We ran HSE06 band edges on the r2SCAN+rVV10 line-up on a shorted capacitor of polar (Pca21) Hf0.5Zr0.5O2 (111) between Ru(0001) electrodes (6 cation planes thick, ordered alloy, hcp Ru strained to fit the film, abrupt single-domain model, polarization counted from cubic fluorite, with Si in place of all the outermost cations at its top interface, polarized away from the top interface) (remark: this method missed its lab check; the film became distorted at an interface) and found that its n-type Schottky barrier with polarisation pointing away from the interface is 2.12 eV, its n-type SBH (polarization into the interface) is 2.40 eV, its Φp (P pointing away from the interface) is 3.54 eV and its EF − EV at the interface that the polarisation points towards is 3.25 eV. We ran HSE06 band edges on the r2SCAN+rVV10 line-up on an orthorhombic (Pca2_1) Hf0.5Zr0.5O2(001) ferroelectric capacitor with Mo(110) electrodes at zero bias (8 cation planes thick, ordered alloy, bcc Mo strained to fit the film, abrupt single-domain model, polarization counted from cubic fluorite, with Ti in place of all the outermost cations at its top interface, polarized away from the top interface) (remark: this method missed its lab check) and found that its n-type Schottky barrier with polarisation pointing away from the interface is 1.69 eV, its n-type SBH (polarization into the interface) is 1.93 eV, its Φp (P pointing away from the interface) is 4.08 eV and its EF − EV at the interface that the polarisation points towards is 3.84 eV.